Computed values

Compound & Space group & Method & Result & experiment \\
\hline
rhombohedral cesium tin trichloride & R3m & r2SCAN+rVV10 & theoretical density 3.50 g/cm^3; E_compound − E_competing phases 27 meV/atom; atomization energy per atom 3.33 eV atom⁻¹ & CsSnCl3 (monoclinic, P21/c): density 3.46 g/cm³ (single crystal, X-ray density) \\
tetragonal AuZr2H2 & I4/mmm & r²SCAN & theoretical density 9.39 g/cm^3; atomization energy per atom 4.47 eV atom⁻¹; D(E_F) 0.59 per eV per atom & - \\
tetragonal NiTiK2As2 & P-4m2 & r2SCAN+rVV10 & theoretical density 4.06 g/cm^3; E_compound − E_competing phases 36 meV/atom; atomization energy per atom 3.63 eV atom⁻¹ & - \\
orthorhombic IrPS & Pmn2_1 & r²SCAN & theoretical density 9.03 g/cm^3; E_compound − E_competing phases 46 meV/atom; atomization energy per atom 5.33 eV atom⁻¹ & IrPS (pyrite type): density 9.4 g/cm³ (298 K, X-ray density) \\
hexagonal Ni3LaB2 & P6/mmm & r²SCAN & theoretical density 7.94 g/cm^3; atomization energy per atom 5.36 eV atom⁻¹; D(E_F) 0.794 per eV per atom & - \\
tetragonal BiPbO2Cl & P4/mmm & r²SCAN & theoretical density 8.21 g/cm^3; E_compound − E_competing phases 16 meV/atom; atomization energy per atom 3.83 eV atom⁻¹ & BiPbO2Cl (perite, Cmcm): density 8.16 g/cm³ \\
WGeSi & I4mm & r2SCAN+rVV10 & theoretical density 11.14 g/cm^3; E_compound − E_competing phases 73 meV/atom; atomization energy per atom 5.85 eV atom⁻¹; D(E_F) 0.08 per eV per atom & - \\
tetragonal Ir2NaAs2 & I4/mmm & r²SCAN & theoretical density 9.34 g/cm^3; atomization energy per atom 4.64 eV atom⁻¹; D(E_F) 0.26 per eV per atom & - \\
rhombohedral ZnCaAsF & R-3m & r2SCAN+rVV10 & theoretical density 4.61 g/cm^3; E_compound − E_competing phases 51 meV/atom; atomization energy per atom 4.02 eV atom⁻¹ & - \\
hexagonal OsHfAs & P-62m & PBEsol & theoretical density 15.33 g/cm^3; D(E_F) 0.64 per eV per atom & - \\
Rb3Ga4SbBr12 & I23 & r2SCAN+rVV10 & theoretical density 4.03 g/cm^3; atomization energy per atom 2.99 eV atom⁻¹ & - \\
orthorhombic Sn2LiAs3 & Cmc2_1 & r²SCAN & theoretical density 4.80 g/cm^3; atomization energy per atom 3.04 eV atom⁻¹ & - \\
rock-salt lithium hydride & - & r2SCAN+rVV10 & theoretical density 0.83 g/cm^3; E_compound − E_competing phases -128 meV/atom; atomization energy per atom 2.46 eV atom⁻¹ & density 783 kg/m³ (298 K, 7Li isotope), cohesive energy 2.423 eV per atom (298.15 K, atomisation enthalpy at 298 K) \\
orthorhombic Ti3C2 & Immm & PBEsol & theoretical density 4.70 g/cm^3; D(E_F) 0.55 per eV per atom & - \\
monoclinic antimonyl chloride & P2_1/m & r2SCAN+D4 & theoretical density 4.18 g/cm^3; E_compound − E_competing phases 30 meV/atom & SbOCl (P21/c): density 4.31 g/cm³ (directly measured density) \\
Pb2SeBr2 & Pnma & r2SCAN+rVV10 & theoretical density 7.11 g/cm^3; E_compound − E_competing phases 36 meV/atom; atomization energy per atom 3.24 eV atom⁻¹ & - \\
rhombohedral GaLuSeS & R3m & r²SCAN & theoretical density 5.88 g/cm^3; E_compound − E_competing phases 187 meV/atom; atomization energy per atom 4.55 eV atom⁻¹ & - \\
hexagonal GaZnLi & P6_3/mmc & r²SCAN & theoretical density 5.06 g/cm^3; E_compound − E_competing phases 29 meV/atom; atomization energy per atom 2.20 eV atom⁻¹; D(E_F) 0.23 per eV per atom & - \\
trigonal yttrium oxysulphide & - & r²SCAN & theoretical density 4.89 g/cm^3; E_compound − E_competing phases -105 meV/atom; atomization energy per atom 6.89 eV atom⁻¹ & density 4.9 g/cm³ (hexagonal) \\
trigonal SnCdTeO6 & P312 & r2SCAN+rVV10 & theoretical density 6.58 g/cm^3; E_compound − E_competing phases 32 meV/atom; atomization energy per atom 4.20 eV atom⁻¹ & - \\
cubic TiHgCs2Cl6 & Fm-3m & r2SCAN+rVV10 & theoretical density 3.70 g/cm^3; E_compound − E_competing phases 118 meV/atom; atomization energy per atom 3.40 eV atom⁻¹ & - \\
trigonal ZnCuCaP2 & P3m1 & r²SCAN & theoretical density 4.23 g/cm^3; E_compound − E_competing phases 67 meV/atom; atomization energy per atom 3.53 eV atom⁻¹; D(E_F) 0.37 per eV per atom & - \\
tetragonal CsCl3 & I4/mcm & r2SCAN+rVV10 & theoretical density 2.97 g/cm^3; E_compound − E_competing phases 23 meV/atom; atomization energy per atom 2.49 eV atom⁻¹ & - \\
P2Se2S & C2 & r2SCAN+rVV10 & theoretical density 3.40 g/cm^3; E_compound − E_competing phases 12 meV/atom; atomization energy per atom 3.22 eV atom⁻¹ & - \\
hexagonal InNb2TaC2 & P6_3/mmc & r²SCAN & theoretical density 9.91 g/cm^3; E_compound − E_competing phases -18 meV/atom; atomization energy per atom 7.02 eV atom⁻¹; D(E_F) 0.24 per eV per atom & - \\
tetragonal NbCs3O4 & I-42m & r²SCAN & theoretical density 4.44 g/cm^3; E_compound − E_competing phases 44 meV/atom; atomization energy per atom 4.81 eV atom⁻¹ & - \\
rhombohedral AgNaBr2 & R-3m & r²SCAN & theoretical density 4.78 g/cm^3; E_compound − E_competing phases 11 meV/atom; atomization energy per atom 2.77 eV atom⁻¹ & - \\
monoclinic BeCaB2O5 & C2 & r2SCAN+rVV10 & theoretical density 2.89 g/cm^3; E_compound − E_competing phases 92 meV/atom; atomization energy per atom 6.56 eV atom⁻¹ & - \\
hexagonal Sn4TlBa & P6/mmm & r²SCAN & theoretical density 7.29 g/cm^3; E_compound − E_competing phases 58 meV/atom; atomization energy per atom 3.15 eV atom⁻¹; D(E_F) 0.44 per eV per atom & - \\
hexagonal Au3Rb & P6/mmm & r²SCAN & theoretical density 9.34 g/cm^3; E_compound − E_competing phases 59 meV/atom; atomization energy per atom 2.95 eV atom⁻¹; D(E_F) 0.20 per eV per atom & - \\
cubic GaPtGe & F-43m & r²SCAN & theoretical density 10.55 g/cm^3; E_compound − E_competing phases -1 meV/atom; atomization energy per atom 4.62 eV atom⁻¹; D(E_F) 0.31 per eV per atom & - \\
cubic InPdCa2 & Fm-3m & PBE & theoretical density 4.92 g/cm^3; E_compound − E_competing phases 113 meV/atom; atomization energy per atom 2.95 eV atom⁻¹; D(E_F) 0.64 per eV per atom & - \\